F2 La3 Se2 in R-3m / r²SCAN / shear modulus G 36 GPa / Young's modulus E 93 GPa
CaAgTlIn in Pnma / r²SCAN / shear modulus G 24 GPa / Young's modulus E 61 GPa
Au3 Mo7 Pd1 Ta1 in C2/m / r²SCAN / shear modulus G 76 GPa / Young's modulus E 205 GPa
BaLa2AlO4N in I4/mcm / r²SCAN / shear modulus G 64 GPa / Young's modulus E 163 GPa
Co2 Ga3 Ni2 in R3 / r²SCAN / shear modulus G 66 GPa / Young's modulus E 176 GPa
Ni29Al5P5 in Pmmm / r²SCAN / shear modulus G 97 GPa / Young's modulus E 253 GPa
C5 Ta4 Ti1 in R-3m / r²SCAN / shear modulus G 228 GPa / Young's modulus E 552 GPa
M'-LuTaO4 in P2/c / r²SCAN / shear modulus G 70 GPa / Young's modulus E 180 GPa
Ca2LaHf6N9 in P-31m / r²SCAN / shear modulus G 149 GPa / Young's modulus E 362 GPa
Bi6 Ir1 O12 in R-3 / r²SCAN / shear modulus G 26 GPa / Young's modulus E 71 GPa
Ca4 Na5 O17 V4 in I-4 / r²SCAN+U / shear modulus G 32 GPa / Young's modulus E 84 GPa
Li3Mn2Al3O8 in R-3m / r²SCAN+U / shear modulus G 90 GPa / Young's modulus E 227 GPa